Calculated properties

- oxygen interstitial near the heterointerface of an amorphous SiO2 film on amorphous InGaZnO4, 1.2 Å into the amorphous InGaZnO4 from interface 1, bonded to 1 In + 1 O at charge +2, bonded to 2 Ga + 1 In at charge -2: r²SCAN (remark: one site in one model; the defect moves or rebonds away from this site; the same calculation in HSE06 missed its lab check) U_eff (q = 0) 0.87 eV
- V_As near the Al0.25Ga0.75As/GaAs(001) interface, with the Al0.25Ga0.75As pseudomorphic, 3.5 Å into the GaAs from interface 1, at a site bonded to 4 Ga: TASK (remark: one site in one model; the defect moves or rebonds away from this site; not converged with the cell's size; the same calculation in HSE06 missed its lab check) U_eff (q = -1) 0.42 eV, U_eff (q = -2) -0.42 eV
- Ga vacancy near the pseudomorphic Al0.25Ga0.75N/GaN(0001) interface, 3.5 Å into the Al0.25Ga0.75N from interface 2, the N face, (000-1), of GaN against Al0.25Ga0.75N, at a site bonded to 4 N: TASK (remark: one site in one model; the defect moves or rebonds away from this site; includes a wider rearrangement of the stack; a broken-symmetry spin state; the same calculation in HSE06 missed its lab check) U_eff (q = +2) -0.89 eV, U_eff (q = +1) 0.41 eV
- interstitial O near the interface of amorphous Al2O3 on amorphous InGa3Zn2O8, 1.9 Å into the amorphous InGa3Zn2O8 from interface 1, bonded to 2 Ga + 1 Zn at charge +1, bonded to 1 Ga + 1 In + 1 Zn at charge -2: HSE (remark: one site in one model; includes a wider rearrangement of the stack; the defect moves or rebonds away from this site; not converged with the cell's size; its depth differs with its charge; this method missed its lab check) U_eff (q = -1) -1.54 eV
- oxygen interstitial near the heterointerface of an amorphous La2O3 film on amorphous SiO2, 1.8 Å into the amorphous La2O3 from interface 1, bonded to 4 La at charge +2, bonded to 4 La at charge -2: HISS (remark: one site in one model; the defect moves or rebonds away from this site; not converged with the cell's size; its depth differs with its charge; the same calculation in HSE06 missed its lab check) U_eff (q = +1) -1.14 eV
- nitrogen vacancy (V_N) in the vicinity of the SiO2/GaN(1-100) interface, 0.5 Å into the GaN from interface 1, at a site bonded to 3 Ga + 1 Si: HISS (remark: one site in one model; the defect moves or rebonds away from this site; includes a wider rearrangement of the stack; the same calculation in HSE06 missed its lab check) U_eff (q = +2) -0.85 eV
- oxygen interstitial near the heterointerface of an amorphous HfO2 film on amorphous InGaZnO4, 3.2 Å into the amorphous HfO2 from interface 2, bonded to 1 Hf + 1 O at charge +2, bonded to 1 Ga + 2 In + 1 Zn at charge -2: r²SCAN (remark: one site in one model; the defect moves or rebonds away from this site; its depth differs with its charge; the same calculation in HSE06 missed its lab check) U_eff (q = 0) 1.85 eV
- substitutional Hf on an Al site near the amorphous HfO2/amorphous Al2O3 interface, 1.1 Å into the amorphous Al2O3 from interface 1, at a site bonded to 5 O: HSE (remark: one site in one model; not converged with the cell's size; this method missed its lab check) U_eff (q = 0) -0.64 eV
- oxygen vacancy near the a-SiO2/β-Ga2O3(010) interface, 1.5 Å into the amorphous SiO2 from interface 1, at a site bonded to 2 Si: HISS (remark: one site in one model; includes a wider rearrangement of the stack; the same calculation in HSE06 missed its lab check) U_eff (q = +1) -1.91 eV
- a Si vacancy near the interface of HfO2 on Si(001), 0.3 Å into the Si from interface 2, the lower (001) face of Si against HfO2, at a site bonded to 2 O + 2 Si: TASK (remark: one site in one model; the defect moves or rebonds away from this site; includes a wider rearrangement of the stack; the same calculation in HSE06 missed its lab check) U_eff (q = +1) -2.62 eV, U_eff (q = 0) 2.34 eV
- Al on In's site near the interface of amorphous Al2O3 on amorphous In3GaZn2O8, 0.1 Å into the amorphous Al2O3 from interface 1, at a site bonded to 5 O: HISS (remark: one site in one model; involves a charge at which the stack's own anions bond to each other; the same calculation in HSE06 missed its lab check) U_eff (q = +1) -0.61 eV
- an As vacancy near the interface of Al2O3 on As-terminated In0.5Ga0.5As(001), 6.8 Å into the In0.5Ga0.5As from interface 1, the upper As-terminated (001) face of In0.5Ga0.5As against Al2O3, at a site bonded to 2 Ga + 2 In: HSE (remark: one site in one model; includes a wider rearrangement of the stack; this method missed its lab check) U_eff (q = -1) 0.42 eV
- V_As near the In0.5Ga0.5As/InP(001) interface, with the In0.5Ga0.5As pseudomorphic, 6.6 Å into the In0.5Ga0.5As from interface 1, at a site bonded to 2 Ga + 2 In: TASK (remark: one site in one model; the same calculation in HSE06 missed its lab check) U_eff (q = +2) -0.53 eV, U_eff (q = +1) 1.46 eV
- interstitial O near SiO2-covered polar faces of Al0.25Ga0.75N, 0.3 Å into the amorphous SiO2 from interface 2, the N face, (000-1), of Al0.25Ga0.75N against SiO2, bonded to 1 Ga + 1 O + 1 Si at charge +2, bonded to 1 Ga + 1 Si at charge -2: HSE (remark: one site in one model; the defect moves or rebonds away from this site; its depth differs with its charge; this method missed its lab check) U_eff (q = 0) 3.06 eV
- substitutional N on an O site near the amorphous HfO2/amorphous InGaZn4O7 interface, 0.8 Å into the amorphous InGaZn4O7 from interface 2, at a site bonded to 1 Hf + 1 In + 2 Zn: r²SCAN (remark: one site in one model; includes a wider rearrangement of the stack; not converged with the cell's size; the same calculation in HSE06 missed its lab check) U_eff (q = +4) 0.88 eV, U_eff (q = +3) -0.31 eV, U_eff (q = +2) 0.34 eV, U_eff (q = +1) -0.20 eV
- Si vacancy near the pseudomorphic Si0.5Ge0.5/Si(001) interface, 7.5 Å into the Si from interface 1, at a site bonded to 4 Si: HSE (remark: one site in one model; this method missed its lab check) U_eff (q = +1) 0.06 eV, U_eff (q = 0) 0.59 eV, U_eff (q = -1) 0.13 eV
- Ga vacancy near the interface of a HfO2 layer on a GaN(0001) substrate, 0.9 Å into the GaN from interface 1, the Ga face, (0001), of GaN against HfO2, at a site bonded to 3 N + 1 O: HSE (remark: one site in one model; this method missed its lab check) U_eff (q = -2) 0.43 eV
- interstitial O near the interface of Al2SiO5 on GaN(0001), 0.4 Å into the amorphous Al2SiO5 from interface 2, the N face, (000-1), of GaN against Al2SiO5, bonded to 1 H + 1 N at charge 0, bonded to 2 Al at charge -2: TASK (remark: one site in one model; includes a wider rearrangement of the stack; the defect moves or rebonds away from this site; the same calculation in HSE06 missed its lab check) U_eff (q = -1) 0.02 eV
- near-interfacial H_i defect in the a-HfO2/single-layer WSe2 heterostructure, 0.3 Å into the monolayer WSe2 from interface 2, bonded to 1 O at charge +1, bonded to 1 Se at charge -1: HSE06+D3(BJ) (remark: one site in one model; includes a wider rearrangement of the stack; the defect moves or rebonds away from this site; its depth differs with its charge; this method missed its lab check) U_eff (q = 0) -2.35 eV
- B_Si close to the SiO2–Si3N4 interface, 0.8 Å into the amorphous SiO2 from interface 2, at a site bonded to 1 N + 3 O: r²SCAN (remark: one site in one model; the same calculation in HSE06 missed its lab check) U_eff (q = 0) 1.38 eV
- O interstitial in amorphous In-Ga-Zn-O (In:Ga:Zn = 1:1:2), at a site where it rests at charge 0 as a peroxide ion, with O bonded to In at 2.17 Å, Zn at 2.25 Å, In at 2.31 Å, and O bonded to Zn at 1.95 Å, In at 2.12 Å: DD-PBE0 (remark: a learned potential made the glass; not checked against measurements, and a related check on crystals missed; a single hole may be bound too weakly; one site in one model) effective correlation energy U_eff -0.70 eV
- oxygen interstitial near the heterointerface of an amorphous HfO2 film on amorphous InGa3Zn2O8, 2.5 Å into the amorphous HfO2 from interface 1, bonded to 2 Hf + 1 O at charge +2, bonded to 3 Hf + 1 Zn at charge -2: TASK (remark: one site in one model; includes a wider rearrangement of the stack; the defect moves or rebonds away from this site; the same calculation in HSE06 missed its lab check) U_eff (q = -1) -0.68 eV
- silicon vacancy near the interface of HfO2/SiO2 on the (001) surface of Si, 7.2 Å into the Si from interface 1, the upper (001) face of Si against SiO2, at a site bonded to 4 Si: HISS (remark: one site in one model; a nearby site is lower; a lower state of another sort isn't counted; the defect moves or rebonds away from this site; the same calculation in HSE06 missed its lab check) U_eff (q = 0) 0.14 eV, U_eff (q = -1) 0.65 eV
- interstitial H near the interface of amorphous ZrO2 on amorphous Al2O3, 0.3 Å into the amorphous Al2O3 from interface 2, bonded to 1 O at charge +1, bonded to 2 Zr at charge -1: r²SCAN (remark: one site in one model; the H stays a proton, with its electrons on the stack's own atoms; its depth differs with its charge; the same calculation in HSE06 missed its lab check) U_eff (q = 0) -3.40 eV